Relaxed structures from a DFT study of atomic N adsorbed on Rh(111) precovered with 1.9 (MeCp) per nm²

They can include metastable forms and reference structures, such as a clean host or a free molecule. Learned potentials proposed many of the starting structures, and made any amorphous part.

A slab (C18H21NRh100), relaxed in rev-vdW-DF2 with the first 50 atoms held:
140
Lattice="13.4753 0 0 -6.7377 11.67 0 0 0 25" pbc="T T F"
Rh 0 1.556 6
Rh 2.695 1.556 6
Rh 5.39 1.556 6
Rh 8.085 1.556 6
Rh 10.78 1.556 6
Rh -1.347 3.89 6
Rh 1.348 3.89 6
Rh 4.043 3.89 6
Rh 6.738 3.89 6
Rh 9.433 3.89 6
Rh -2.695 6.224 6
Rh 0 6.224 6
Rh 2.695 6.224 6
Rh 5.39 6.224 6
Rh 8.085 6.224 6
Rh -4.043 8.558 6
Rh -1.347 8.558 6
Rh 1.348 8.558 6
Rh 4.043 8.558 6
Rh 6.738 8.558 6
Rh -5.39 10.892 6
Rh -2.695 10.892 6
Rh 0 10.892 6
Rh 2.695 10.892 6
Rh 5.39 10.892 6
Rh 1.348 0.778 8.2
Rh 4.043 0.778 8.2
Rh 6.738 0.778 8.2
Rh 9.433 0.778 8.2
Rh 12.128 0.778 8.2
Rh 0 3.112 8.2
Rh 2.695 3.112 8.2
Rh 5.39 3.112 8.2
Rh 8.085 3.112 8.2
Rh 10.78 3.112 8.2
Rh -1.347 5.446 8.2
Rh 1.348 5.446 8.2
Rh 4.043 5.446 8.2
Rh 6.738 5.446 8.2
Rh 9.433 5.446 8.2
Rh -2.695 7.78 8.2
Rh 0 7.78 8.2
Rh 2.695 7.78 8.2
Rh 5.39 7.78 8.2
Rh 8.085 7.78 8.2
Rh -4.043 10.114 8.2
Rh -1.347 10.114 8.2
Rh 1.348 10.114 8.2
Rh 4.043 10.114 8.2
Rh 6.738 10.114 8.2
Rh 2.695 9.336 10.327
Rh 0.017 0.005 10.373
Rh 5.377 0.012 10.376
Rh 8.084 -0.001 10.372
Rh 4.056 2.323 10.369
Rh 6.736 2.336 10.372
Rh 9.427 2.332 10.359
Rh -1.35 2.353 10.381
Rh 1.351 2.35 10.371
Rh 0.001 4.667 10.372
Rh 2.69 4.652 10.375
Rh 5.41 4.66 10.377
Rh 8.074 4.672 10.382
Rh 10.784 4.655 10.376
Rh -4.035 7.01 10.382
Rh -1.342 6.997 10.358
Rh 1.347 7.002 10.374
Rh 4.034 7 10.366
Rh 6.74 7.009 10.36
Rh -5.388 9.335 10.371
Rh -2.711 9.326 10.381
Rh 0.005 9.344 10.361
Rh 5.39 9.338 10.374
Rh -4.057 11.664 10.37
Rh 4.047 11.665 10.365
Rh 0.006 1.549 12.502
Rh 2.695 1.557 12.511
Rh 10.77 1.551 12.523
Rh 4.03 3.89 12.501
Rh 9.445 3.899 12.511
Rh -2.709 6.23 12.51
Rh 2.721 6.187 12.502
Rh 5.389 6.233 12.522
Rh 8.085 6.211 12.513
Rh -1.341 8.552 12.519
Rh -2.694 10.906 12.503
Rh -0.048 10.883 12.502
Rh 5.406 10.938 12.501
Rh 8.094 1.548 12.589
Rh 0.004 6.238 12.595
Rh 1.301 8.537 12.608
Rh 4.082 8.532 12.607
Rh 6.722 8.555 12.591
Rh 2.694 10.943 12.607
Rh 5.377 1.559 12.716
Rh -1.369 3.888 12.732
Rh 1.348 3.879 12.713
Rh 6.744 3.909 12.731
Rh -4.033 8.545 12.726
Rh -5.385 10.903 12.714
N 2.695 9.337 13.632
C 7.627 1.774 14.632
C 0.043 5.719 14.636
C 7.155 8.845 14.633
C 6.244 1.249 14.699
C 5.328 2.357 14.747
C 7.502 3.242 14.705
C 0.684 3.436 14.746
C 1.188 4.782 14.7
C -1.167 4.879 14.709
C 8.49 8.221 14.705
C 7.389 10.304 14.699
C -4.669 10.547 14.744
C -0.801 3.488 14.79
C 6.113 3.618 14.79
C -3.966 9.237 14.786
H 6.022 0.25 15.079
H 8.313 3.877 15.07
H 2.165 5.087 15.079
H -2.122 5.265 15.075
H 8.638 7.201 15.071
H 6.634 10.995 15.079
H 8.432 1.26 15.169
H 12.082 1.436 15.18
H 4.321 2.304 15.167
H 1.232 2.588 15.164
H 4.632 5.157 15.175
H 0.088 6.674 15.171
H 6.308 8.402 15.169
H -1.896 9.759 15.175
H -4.211 11.446 15.164
H 10.798 2.637 15.441
H 6.314 5.668 15.441
H -2.285 8.044 15.43
C 11.879 2.457 15.543
C 5.617 4.823 15.542
C -2.674 9.067 15.537
H -1.338 2.496 16.618
H 5.519 4.58 16.617
H -2.837 9.267 16.613

A slab (C18H21NRh100), relaxed in rev-vdW-DF2 with the first 50 atoms held:
140
Lattice="13.4753 0 0 -6.7377 11.67 0 0 0 25" pbc="T T F"
Rh 0 1.556 6
Rh 2.695 1.556 6
Rh 5.39 1.556 6
Rh 8.085 1.556 6
Rh 10.78 1.556 6
Rh -1.347 3.89 6
Rh 1.348 3.89 6
Rh 4.043 3.89 6
Rh 6.738 3.89 6
Rh 9.433 3.89 6
Rh -2.695 6.224 6
Rh 0 6.224 6
Rh 2.695 6.224 6
Rh 5.39 6.224 6
Rh 8.085 6.224 6
Rh -4.043 8.558 6
Rh -1.347 8.558 6
Rh 1.348 8.558 6
Rh 4.043 8.558 6
Rh 6.738 8.558 6
Rh -5.39 10.892 6
Rh -2.695 10.892 6
Rh 0 10.892 6
Rh 2.695 10.892 6
Rh 5.39 10.892 6
Rh 1.348 0.778 8.2
Rh 4.043 0.778 8.2
Rh 6.738 0.778 8.2
Rh 9.433 0.778 8.2
Rh 12.128 0.778 8.2
Rh 0 3.112 8.2
Rh 2.695 3.112 8.2
Rh 5.39 3.112 8.2
Rh 8.085 3.112 8.2
Rh 10.78 3.112 8.2
Rh -1.347 5.446 8.2
Rh 1.348 5.446 8.2
Rh 4.043 5.446 8.2
Rh 6.738 5.446 8.2
Rh 9.433 5.446 8.2
Rh -2.695 7.78 8.2
Rh 0 7.78 8.2
Rh 2.695 7.78 8.2
Rh 5.39 7.78 8.2
Rh 8.085 7.78 8.2
Rh -4.043 10.114 8.2
Rh -1.347 10.114 8.2
Rh 1.348 10.114 8.2
Rh 4.043 10.114 8.2
Rh 6.738 10.114 8.2
Rh -2.695 9.336 10.33
Rh 2.692 -0.001 10.374
Rh 8.107 0.004 10.376
Rh 13.461 0.016 10.379
Rh -1.335 2.323 10.369
Rh 1.345 2.335 10.376
Rh 4.035 2.331 10.358
Rh 6.736 2.346 10.376
Rh 9.437 2.35 10.372
Rh 10.772 4.649 10.378
Rh 0.013 4.663 10.372
Rh 2.684 4.671 10.377
Rh 5.395 4.655 10.371
Rh 8.087 4.667 10.375
Rh -4.042 7 10.376
Rh -1.356 7.002 10.363
Rh 1.348 7.011 10.36
Rh 4.049 7.01 10.376
Rh 6.745 6.996 10.357
Rh -5.384 9.342 10.358
Rh 0.001 9.34 10.376
Rh 2.697 9.336 10.374
Rh 5.38 9.33 10.376
Rh -1.345 11.665 10.362
Rh 4.028 11.666 10.37
Rh 5.375 1.551 12.525
Rh 8.093 1.553 12.504
Rh 10.78 1.557 12.515
Rh -1.356 3.888 12.502
Rh 4.054 3.898 12.504
Rh -2.668 6.191 12.5
Rh 0 6.237 12.524
Rh 2.694 6.212 12.506
Rh 5.378 6.23 12.503
Rh 6.747 8.549 12.52
Rh -5.434 10.882 12.5
Rh 0.013 10.936 12.499
Rh 5.387 10.904 12.505
Rh 2.703 1.55 12.604
Rh 8.087 6.236 12.611
Rh -4.09 8.533 12.611
Rh -1.305 8.533 12.61
Rh 1.335 8.555 12.608
Rh -2.699 10.945 12.61
Rh -0.006 1.544 12.746
Rh 1.351 3.909 12.692
Rh 6.717 3.885 12.693
Rh 9.442 3.893 12.743
Rh 4.054 8.547 12.687
Rh 2.684 10.903 12.744
N -2.695 9.337 13.633
C 2.221 1.857 14.642
C 8.064 5.662 14.647
C 1.847 8.819 14.645
C 2.066 3.326 14.683
C 7.281 3.42 14.727
C 0.666 3.652 14.728
C 6.867 4.797 14.686
C 3.196 8.218 14.682
C 4.178 9.268 14.723
C 0.852 1.289 14.762
C -0.088 2.381 14.757
C 8.759 3.399 14.755
C 9.238 4.757 14.764
C 2.039 10.288 14.762
C 3.454 10.556 14.753
H 2.861 3.986 15.037
H 5.899 5.157 15.04
H -2.599 6.157 15.048
H 3.372 7.2 15.037
H -5.488 10.84 15.036
H 0.006 11.004 15.045
H 6.675 2.604 15.124
H 0.261 4.584 15.124
H 5.189 9.153 15.118
H 3.04 1.382 15.197
H -1.091 2.31 15.184
H 9.321 2.563 15.178
H 8.069 6.609 15.2
H 1.026 8.346 15.198
H 3.895 11.461 15.179
H 8.011 0.534 15.418
H -2.195 4.458 15.416
H 6.317 11.337 15.421
C -2.991 5.213 15.47
C 1.02 11.136 15.469
C -6.107 11.65 15.466
H 0.923 0.083 16.529
H 10.251 5.403 16.535
H 0.969 10.836 16.533

A slab (C18H21NRh100), relaxed in rev-vdW-DF2 with the first 50 atoms held:
140
Lattice="13.4753 0 0 -6.7377 11.67 0 0 0 25" pbc="T T F"
Rh 0 1.556 6
Rh 2.695 1.556 6
Rh 5.39 1.556 6
Rh 8.085 1.556 6
Rh 10.78 1.556 6
Rh -1.347 3.89 6
Rh 1.348 3.89 6
Rh 4.043 3.89 6
Rh 6.738 3.89 6
Rh 9.433 3.89 6
Rh -2.695 6.224 6
Rh 0 6.224 6
Rh 2.695 6.224 6
Rh 5.39 6.224 6
Rh 8.085 6.224 6
Rh -4.043 8.558 6
Rh -1.347 8.558 6
Rh 1.348 8.558 6
Rh 4.043 8.558 6
Rh 6.738 8.558 6
Rh -5.39 10.892 6
Rh -2.695 10.892 6
Rh 0 10.892 6
Rh 2.695 10.892 6
Rh 5.39 10.892 6
Rh 1.348 0.778 8.2
Rh 4.043 0.778 8.2
Rh 6.738 0.778 8.2
Rh 9.433 0.778 8.2
Rh 12.128 0.778 8.2
Rh 0 3.112 8.2
Rh 2.695 3.112 8.2
Rh 5.39 3.112 8.2
Rh 8.085 3.112 8.2
Rh 10.78 3.112 8.2
Rh -1.347 5.446 8.2
Rh 1.348 5.446 8.2
Rh 4.043 5.446 8.2
Rh 6.738 5.446 8.2
Rh 9.433 5.446 8.2
Rh -2.695 7.78 8.2
Rh 0 7.78 8.2
Rh 2.695 7.78 8.2
Rh 5.39 7.78 8.2
Rh 8.085 7.78 8.2
Rh -4.043 10.114 8.2
Rh -1.347 10.114 8.2
Rh 1.348 10.114 8.2
Rh 4.043 10.114 8.2
Rh 6.738 10.114 8.2
Rh -2.697 9.336 10.33
Rh 2.692 0.001 10.374
Rh 8.103 0.002 10.371
Rh 13.461 0.017 10.377
Rh -1.335 2.322 10.367
Rh 1.346 2.336 10.376
Rh 4.036 2.332 10.361
Rh 6.737 2.341 10.368
Rh 9.439 2.348 10.368
Rh 0.015 4.663 10.37
Rh 2.685 4.672 10.379
Rh 5.396 4.662 10.364
Rh 8.089 4.668 10.377
Rh 10.778 4.655 10.368
Rh -1.359 7.001 10.367
Rh 1.348 7.011 10.359
Rh 4.048 7.011 10.374
Rh 6.756 6.992 10.372
Rh 9.429 7 10.383
Rh -5.386 9.343 10.357
Rh -0.001 9.34 10.375
Rh 2.697 9.336 10.374
Rh 5.38 9.328 10.376
Rh -1.346 11.665 10.364
Rh 4.027 11.663 10.368
Rh 10.782 1.55 12.511
Rh 5.386 1.562 12.53
Rh 8.09 1.552 12.502
Rh -1.35 3.888 12.496
Rh 4.068 3.904 12.509
Rh -2.671 6.192 12.5
Rh -0.003 6.237 12.524
Rh 2.695 6.215 12.506
Rh 5.379 6.229 12.499
Rh 6.747 8.562 12.518
Rh -5.434 10.889 12.5
Rh 0.011 10.938 12.498
Rh 5.388 10.902 12.506
Rh 2.705 1.555 12.607
Rh 6.723 3.888 12.633
Rh -4.093 8.544 12.601
Rh -1.308 8.533 12.609
Rh 1.332 8.555 12.604
Rh -2.698 10.951 12.611
Rh -0.005 1.548 12.743
Rh 1.357 3.913 12.689
Rh 9.445 3.868 12.682
Rh 8.08 6.232 12.745
Rh 4.049 8.553 12.693
Rh 2.68 10.905 12.74
N -2.697 9.339 13.628
C 2.208 1.868 14.644
C 1.821 8.825 14.642
C 2.056 3.338 14.683
C 8.645 3.566 14.683
C 0.656 3.666 14.722
C 7.293 4.169 14.657
C 9.628 4.617 14.709
C 8.909 5.904 14.745
C 3.174 8.233 14.684
C 4.149 9.29 14.727
C 0.838 1.303 14.76
C -0.1 2.397 14.75
C 7.493 5.638 14.775
C 2.002 10.295 14.759
C 3.416 10.574 14.756
H 2.851 3.997 15.04
H 3.348 7.219 15.047
H -0.045 10.968 15.04
H 8.827 2.555 15.051
H 10.643 4.51 15.094
H 0.248 4.599 15.114
H 5.48 6.365 15.085
H 9.361 6.814 15.148
H 5.156 9.188 15.132
H -5.5 10.857 15.058
H 3.026 1.393 15.2
H -1.107 2.331 15.172
H 6.482 3.698 15.227
H 1.001 8.347 15.191
H 3.849 11.482 15.182
H 7.926 0.535 15.387
H 6.761 7.562 15.429
H 6.297 11.352 15.41
C 6.497 6.497 15.498
C 0.967 11.132 15.456
C -6.128 11.669 15.471
H 0.882 0.111 16.538
H 0.929 10.847 16.524
H 6.466 6.208 16.566

A slab (C18H21NRh100), relaxed in rev-vdW-DF2 with the first 50 atoms held:
140
Lattice="13.4753 0 0 -6.7377 11.67 0 0 0 25" pbc="T T F"
Rh 0 1.556 6
Rh 2.695 1.556 6
Rh 5.39 1.556 6
Rh 8.085 1.556 6
Rh 10.78 1.556 6
Rh -1.347 3.89 6
Rh 1.348 3.89 6
Rh 4.043 3.89 6
Rh 6.738 3.89 6
Rh 9.433 3.89 6
Rh -2.695 6.224 6
Rh 0 6.224 6
Rh 2.695 6.224 6
Rh 5.39 6.224 6
Rh 8.085 6.224 6
Rh -4.043 8.558 6
Rh -1.347 8.558 6
Rh 1.348 8.558 6
Rh 4.043 8.558 6
Rh 6.738 8.558 6
Rh -5.39 10.892 6
Rh -2.695 10.892 6
Rh 0 10.892 6
Rh 2.695 10.892 6
Rh 5.39 10.892 6
Rh 1.348 0.778 8.2
Rh 4.043 0.778 8.2
Rh 6.738 0.778 8.2
Rh 9.433 0.778 8.2
Rh 12.128 0.778 8.2
Rh 0 3.112 8.2
Rh 2.695 3.112 8.2
Rh 5.39 3.112 8.2
Rh 8.085 3.112 8.2
Rh 10.78 3.112 8.2
Rh -1.347 5.446 8.2
Rh 1.348 5.446 8.2
Rh 4.043 5.446 8.2
Rh 6.738 5.446 8.2
Rh 9.433 5.446 8.2
Rh -2.695 7.78 8.2
Rh 0 7.78 8.2
Rh 2.695 7.78 8.2
Rh 5.39 7.78 8.2
Rh 8.085 7.78 8.2
Rh -4.043 10.114 8.2
Rh -1.347 10.114 8.2
Rh 1.348 10.114 8.2
Rh 4.043 10.114 8.2
Rh 6.738 10.114 8.2
Rh 2.693 9.337 10.329
Rh 0.009 0.005 10.359
Rh 5.372 0.006 10.376
Rh 10.776 0.005 10.385
Rh 1.343 2.329 10.357
Rh 9.447 2.326 10.371
Rh 12.125 2.335 10.372
Rh 4.042 2.356 10.375
Rh 6.741 2.35 10.381
Rh -2.678 4.663 10.38
Rh -0.015 4.665 10.383
Rh 2.698 4.653 10.373
Rh 5.393 4.667 10.371
Rh 8.083 4.658 10.38
Rh -1.349 7.008 10.361
Rh 1.355 7.001 10.369
Rh 4.036 7.001 10.373
Rh 6.73 6.997 10.357
Rh 9.427 7.008 10.381
Rh -5.374 9.322 10.373
Rh -2.698 9.337 10.373
Rh -0.001 9.337 10.374
Rh 5.386 9.344 10.362
Rh -4.026 11.666 10.364
Rh 1.342 11.662 10.363
Rh 2.688 1.563 12.507
Rh 5.385 1.552 12.505
Rh 8.084 1.55 12.527
Rh 1.353 3.89 12.51
Rh 9.418 3.894 12.504
Rh -2.695 6.206 12.507
Rh -0.007 6.231 12.534
Rh 2.661 6.188 12.508
Rh 8.098 6.229 12.508
Rh 6.726 8.558 12.518
Rh -5.402 10.904 12.495
Rh -0.022 10.934 12.506
Rh 5.43 10.884 12.499
Rh 0.016 1.547 12.578
Rh 5.39 6.244 12.58
Rh 1.294 8.53 12.612
Rh 4.08 8.536 12.604
Rh -1.345 8.553 12.598
Rh 2.68 10.941 12.607
Rh 10.774 1.547 12.712
Rh 4.027 3.886 12.737
Rh 6.742 3.889 12.712
Rh -4.062 8.543 12.724
Rh -2.707 10.907 12.708
Rh -1.345 3.897 12.752
N 2.69 9.335 13.629
C -0.427 1.738 14.622
C 5.408 5.764 14.626
C -1.81 8.851 14.636
C 11.677 1.185 14.688
C -0.58 3.205 14.713
C 4.219 4.894 14.703
C 6.577 4.86 14.691
C -3.154 8.244 14.707
C -2.028 10.314 14.696
C -3.444 10.57 14.732
C 10.74 2.271 14.76
C -1.976 3.545 14.812
C 4.627 3.515 14.796
C 6.113 3.501 14.752
C -4.159 9.271 14.778
H 11.468 0.172 15.039
H 0.218 3.852 15.087
H 7.551 5.193 15.055
H 3.259 5.261 15.075
H -3.318 7.236 15.087
H -1.265 10.996 15.075
H -3.9 11.471 15.147
H 0.388 1.239 15.159
H 9.736 2.188 15.181
H 6.683 2.673 15.179
H 5.417 6.724 15.153
H -0.972 8.401 15.182
H 7.261 9.848 15.176
H 4.232 1.461 15.313
H 9.976 5.009 15.264
H 2.798 2.519 15.385
H 7.599 8.115 15.399
H -1.823 5.583 15.499
C 8.018 9.125 15.523
C 3.88 2.469 15.575
C -2.492 4.716 15.599
H -5.288 9.298 16.603
H 4.051 2.619 16.659
H -2.553 4.448 16.671

A slab (C18H21Rh100), relaxed in rev-vdW-DF2 with the first 50 atoms held:
139
Lattice="13.4753 0 0 -6.7377 11.67 0 0 0 25" pbc="T T F"
Rh 0 1.556 6
Rh 2.695 1.556 6
Rh 5.39 1.556 6
Rh 8.085 1.556 6
Rh 10.78 1.556 6
Rh -1.347 3.89 6
Rh 1.348 3.89 6
Rh 4.043 3.89 6
Rh 6.738 3.89 6
Rh 9.433 3.89 6
Rh -2.695 6.224 6
Rh 0 6.224 6
Rh 2.695 6.224 6
Rh 5.39 6.224 6
Rh 8.085 6.224 6
Rh -4.043 8.558 6
Rh -1.347 8.558 6
Rh 1.348 8.558 6
Rh 4.043 8.558 6
Rh 6.738 8.558 6
Rh -5.39 10.892 6
Rh -2.695 10.892 6
Rh 0 10.892 6
Rh 2.695 10.892 6
Rh 5.39 10.892 6
Rh 1.348 0.778 8.2
Rh 4.043 0.778 8.2
Rh 6.738 0.778 8.2
Rh 9.433 0.778 8.2
Rh 12.128 0.778 8.2
Rh 0 3.112 8.2
Rh 2.695 3.112 8.2
Rh 5.39 3.112 8.2
Rh 8.085 3.112 8.2
Rh 10.78 3.112 8.2
Rh -1.347 5.446 8.2
Rh 1.348 5.446 8.2
Rh 4.043 5.446 8.2
Rh 6.738 5.446 8.2
Rh 9.433 5.446 8.2
Rh -2.695 7.78 8.2
Rh 0 7.78 8.2
Rh 2.695 7.78 8.2
Rh 5.39 7.78 8.2
Rh 8.085 7.78 8.2
Rh -4.043 10.114 8.2
Rh -1.347 10.114 8.2
Rh 1.348 10.114 8.2
Rh 4.043 10.114 8.2
Rh 6.738 10.114 8.2
Rh 2.691 0.011 10.364
Rh 5.397 0.003 10.353
Rh 8.107 0.002 10.384
Rh 13.463 0.016 10.387
Rh -1.338 2.325 10.373
Rh 1.344 2.335 10.376
Rh 4.035 2.335 10.359
Rh 6.739 2.346 10.376
Rh 9.436 2.346 10.375
Rh 0.011 4.66 10.372
Rh 2.684 4.672 10.378
Rh 5.394 4.655 10.373
Rh 8.088 4.665 10.376
Rh 10.772 4.65 10.388
Rh -1.348 6.994 10.353
Rh 1.352 7.009 10.359
Rh 4.05 7.009 10.378
Rh 6.741 6.994 10.357
Rh 9.426 6.992 10.365
Rh -2.694 9.335 10.358
Rh 0.013 9.334 10.363
Rh 2.698 9.337 10.375
Rh 5.379 9.332 10.375
Rh 8.081 9.34 10.351
Rh 4.031 11.667 10.374
Rh 5.373 1.543 12.515
Rh 8.086 1.546 12.508
Rh 10.779 1.557 12.517
Rh -1.356 3.895 12.508
Rh 4.055 3.893 12.506
Rh -2.668 6.249 12.507
Rh -0.002 6.241 12.516
Rh 2.69 6.213 12.508
Rh 5.382 6.234 12.505
Rh -4.039 8.567 12.526
Rh -1.355 8.558 12.523
Rh 6.755 8.551 12.511
Rh -5.388 10.857 12.506
Rh -2.691 10.886 12.522
Rh -0.033 10.903 12.504
Rh 5.395 10.899 12.51
Rh 2.705 1.539 12.602
Rh 8.095 6.244 12.606
Rh 1.325 8.556 12.608
Rh 0 1.535 12.743
Rh 1.352 3.907 12.692
Rh 6.721 3.884 12.692
Rh 9.449 3.903 12.74
Rh 4.052 8.546 12.687
Rh 2.676 10.902 12.743
C 2.221 1.852 14.639
C 8.068 5.665 14.642
C 1.844 8.821 14.643
C 2.066 3.321 14.681
C 7.288 3.423 14.725
C 0.666 3.646 14.728
C 6.872 4.799 14.682
C 3.194 8.22 14.681
C 4.175 9.27 14.724
C 0.852 1.283 14.76
C -0.088 2.376 14.756
C 8.766 3.404 14.753
C 9.244 4.763 14.761
C 2.036 10.29 14.762
C 3.452 10.558 14.753
H 2.86 3.981 15.038
H 5.904 5.158 15.038
H 3.369 7.202 15.037
H 6.683 2.606 15.123
H 0.26 4.578 15.124
H -2.602 6.168 15.062
H 5.187 9.155 15.117
H -5.483 10.838 15.053
H 0.003 10.998 15.061
H 3.041 1.378 15.194
H -1.093 2.304 15.179
H 9.329 2.568 15.175
H 8.07 6.613 15.195
H 1.024 8.347 15.197
H 3.893 11.464 15.176
H 8.004 0.537 15.412
H -2.187 4.468 15.408
H 6.316 11.329 15.413
C -2.989 5.217 15.473
C 1.02 11.138 15.474
C -6.11 11.649 15.47
H 0.902 0.092 16.537
H 10.253 5.388 16.541
H 0.986 10.848 16.542
